Calculated properties

1. AsB4NP2 (Pmm2), at 2 GPa: GFN1-xTB (tight binding) (remark: doubtful: it relaxed to a cell whose proportions differ from the given one's by over 8%) volume 13.3 Å³/atom